First-principles data

SiH2N(CH3)2* dissociation to N(CH3)2* + SiH2* on Si-terminated WSi2(112) (tetragonal phase) was studied in rev-vdW-DF2 (remark: not checked against measurements), where its ΔE_rxn (species adsorbed separately) equals 0.10 eV.
Within detailed balance with unit sticking on r²SCAN+rVV10//rev-vdW-DF2, adsorbed CH3 on Mo(110) (remark: the same calculation in rev-vdW-DF2 missed its lab check on binding energies) is found to have a common logarithm of the desorption rate coefficient k_des in s⁻¹ at 200 °C of -10.8, a common logarithm of the desorption rate coefficient k_des in s⁻¹ at 300 °C of -6.0 and a common logarithm of the desorption rate coefficient k_des in s⁻¹ at 400 °C of -2.7.
the Cu(111)/Ru(0001) (fcc/hcp) contact with 6.8 at./nm² of interfacial F (listed from the bottom up, matched at 13:12 surface cells, strained by up to 1.4%, each crystal's close-packed rows turned from the last one's by 16°) was studied in r²SCAN + Landauer transport (remark: this method missed its lab check on sharp joins of pure metals; an idealized interface; a lower structure may exist), where its specific resistance equals 1.71 fΩ m², its mean electron reflection probability for incidence from the lower Cu equals 63.3 %, its mean probability of electron backscattering into the upper Ru for incidence from that side equals 76.4 % and its Landauer conductance per unit area equals 0.4076 ×10¹⁵ S/m².
the Ga2Se3 analogue of monolayer α-In2Se3 (at +4% biaxial strain, uniform polarization reversal at fixed lattice, starting with the fourfold metal below and sixfold above, s is the path length over all atoms) was studied in r²SCAN+rVV10 (remark: not checked against measurements), where its height of the middle anion above the metals' mean at s = 2.17 Å equals 0.04 Å and its height of the middle anion above the metals' mean at s = 2.46 Å equals 0.00 Å.
Sr/Hf co-substituted wurtzite GaN with cation-site fractions of 12.5% Sr and 12.5% Hf (stress-free, one quasi-random Ga36Sr6Hf6N48 cell, single domain) was studied in DFT (LDA) (remark: not checked against measurements), where its e33 equals 1.01 C m⁻², its e31 equals -0.47 C m⁻², its e15 equals -0.32 C m⁻² and its effective piezoelectric stress coefficient e31,f of a clamped film equals -0.90 C m⁻².
a polar o-phase (Pca21) ZrO2 (100) film with 6 layers of metal ions and vacuum on both sides (polar axis c, with 1 NH3 taken up on each face per 26 Å² cell) was studied in HSE06 on r²SCAN+rVV10 geometries (remark: not checked against measurements; sensitive to the arrangement of H; the k-mesh can miss a band edge), where its bulk-referenced electron affinity (average of the two surfaces) equals 1.93 eV.
Within r²SCAN + harmonic transition-state theory, oxygen vacancy near the a-HfO2/a-SiO2 interface (2.0 Å into the amorphous HfO2 from interface 1, total charge 0, reaction: among the atoms of the O vacancy + H2, a step that breaks Hf-H, Hf-O, Hf-H, Hf-O, Hf-O and Hf-H and forms Hf-O, Hf-H, Hf-O, Hf-O, Hf-O, Hf-O, Hf-H, Hf-H and O-Si) (remark: one path at one site in one model; a more direct path may be much lower; may include a change elsewhere in the stack; a doubtful saddle; no saddle lies above both ends; only H's modes are counted; no tunnelling; not checked against measurements) is found to have a reverse-rate isotope ratio, H over D, at T = 125 °C of 1.6 and a reverse-rate isotope ratio, H over D, at T = 400 °C of 1.2.
Within scalar-relativistic LDA, a pair of neutral Sn and Pb atoms in vacuum (lowest electronic state found, relative to the separate atoms) (remark: not checked against measurements) is found to have a two-body interaction energy at 0.9 Å separation of 554.0 eV, a two-body interaction energy at 1 Å separation of 350.7 eV and a two-body interaction energy at 1.1 Å separation of 222.5 eV.
Within DFT-PBEsol, a rutile cell of 8 TiO2 formula units in which silicon replaces 1 of the titanium atoms ((101) film clamped to the lattice of RuO2, space group P-1, the ideal rutile cell's axes, single domain at 0 K and fixed strain) (remark: the same calculation in r2SCAN+rVV10 missed its lab check; undoped rutile TiO2 comes out much too soft) is found to have a lowest principal static dielectric constant of 75.9, a middle principal value of the diagonalised static permittivity tensor of 96.1 and a static relative permittivity εr (maximum principal value) of 142.
Within B2GP-PLYP-D3(BJ)//ωB97X-D3(BJ), bond scission in a free SnF2(NH2)2 molecule to form SnF2(NH2) and NH2 (remark: not checked against measurements) is found to have a bond dissociation energy at 0 K of 3.05 eV.
Within PBE0-D3(BJ), the gas-phase reaction NiCp2 + NH3 → NiCp(NH2) + CpH is found to have an imaginary frequency of the transition state (absolute value) of 484 cm^-1, an internuclear distance of the partially broken N-H bond in the activated complex of 1.617 Å, an internuclear distance of the partially broken Ni-C bond in the activated complex of 3.295 Å, a length of the incipient C-H bond at the first-order saddle point of 1.214 Å and a length of the incipient Ni-N bond at the first-order saddle point of 1.901 Å.
The reaction Hf(NMe2)4 → HfC8H24N4(H)* (in which the surface's O-H bond parts, with what it took from the surface in brackets; Hf(NMe2)4 = tetrakis(dimethylamido)hafnium) at a full inhibitor layer of hexanethiol (bound by HexSH + OH* → C6H13S* + H2O; 4.2 per nm²) on amorphous HfO2 with 6.7 OH/nm² (1.19 nm² cell) was studied in rev-vdW-DF2//r²SCAN+rVV10 (remark: not checked against measurements; one patch of a glass that a learned potential made; other bonds change too), where its ΔE_rxn (separated reactants → adsorbed products) equals 0.01 eV.